hybrid DFT (HSE06) run on Zr₆MoRh(1 0 0) slab [I4/mmm], d_slab = 11.6 Å finished: near-Fermi-level density of states (DOS, window half-width ≈ 0.2 eV) = 0.831 states/eV per atom
r2SCAN+rVV10 run on Mn₆Ge₂P [P6̄2m], neutral Mn on the Ge site, 27-atom supercell finished: near-Fermi-level density of states (DOS, window half-width ≈ 0.4 eV) = 0.435 states/eV per atom, spin polarisation near the Fermi level = -44.25 %, cell spin magnetic moment = 58.92 μB, maximum site-projected spin moment = 3.878 μB
BEEF-vdW run on La₉Ru₄In₅ [I4/mmm], Zn at the In position (8-fold site), substitution level 1/10 (remark: doubtful: it includes the strain energy of another functional's geometry) finished: energy of substitution = 0.51 eV
DFT (PBEsol) run on ScIrGa [P6̄2m] finished: ΔHf = -0.84 eV atom⁻¹
hybrid DFT (HSE06) run on NaNiO2 [Pmmn], (100) surface, 4.2 Å film finished: maximum site-projected spin moment = 1.627 μB
HSE06+D3(BJ) run on CuAsSe2 [Pnma] finished: computed widest band gap in the vicinity of the Fermi level = 0.880 eV, computed gap between the highest occupied and lowest unoccupied levels = 0.880 eV
DFT (r2SCAN) run on Sr₂Ag₆In [P3̄m1] finished: ΔHf = -0.24 eV atom⁻¹
rev-vdW-DF2 run on NbW₃S₇Se [P3m1], neutral S vacancy (site 3 of 7), 36-atom supercell finished: near-Fermi-level density of states (DOS, window half-width ≈ 0.4 eV) = 0.236 states/eV per atom
SevenNet-0 (machine-learned potential) run on Cd₄MgS₃Se₂ [Cm] finished: volume per atom = 27.1 Å³/atom
PET-OMAD-S (machine-learned potential) run on Hg2AlGa3Se4Te4 [C2] finished: transverse acoustic velocity vT in polycrystalline form = 1.706 km s⁻¹, Debye characteristic temperature from elastic data = 185.2 K
DFT (LDA) run on GaB₂P₃ [P3m1], neutral P vacancy (site 5 of 6), 48-atom cell, μi = μi(pure element) (remark: doubtful: it includes the strain energy of another functional's geometry) finished: formation energy = 3.30 eV
r2SCAN+D3(BJ)-ATM run on Au₂In(1 0 1) slab [I4/mcm], d_slab = 6.8 Å finished: surface energy per unit area = 0.83 J/m²